{"compound": "At3CsV", "space_group": "P63/mmc", "method": "r²SCAN+rVV10", "abs(CQ) for V [MHz]": 0.211, "frequency of the uppermost V NQR line [MHz]": 0.045, "At-site Vzz [×10²¹ V/m²]": -43.0, "EFG asymmetry (At)": 0.74}
{"compound": "Ba2Ga7Rh", "space_group": "P-4m2", "method": "r²SCAN", "theoretical Eg [eV]": 0.00}